First-principles data

| Formula | Symmetry | System | Functional | Remark | Result |
|---|---|---|---|---|---|
| cobalt disilicide | - | (111) slab, around 12 angstroms thick, outermost silicon swapped out for vanadium | DFT-PBE | doubtful | average DOS within approximately ±0.2 eV of the Fermi level 0.463 states/eV per atom |
| indium gallium aluminum oxide In₂GaAlO₆ | #146 | neutral vacant In site (site 2 of 2), supercell size: 40 atoms | DFT-PBE | - | average outward displacement of the defect's nearest neighbors 0.147 angstrom; largest displacement of a host atom 0.213 angstrom |
| Al6P4SbAs | Cm | - | HSE06@PBE | - | calculated band gap Eg 1.75 eV |
| Cd₃TeSe₂ | #8 | - | DFT-PBEsol | - | ΔEf -0.48 eV per atom |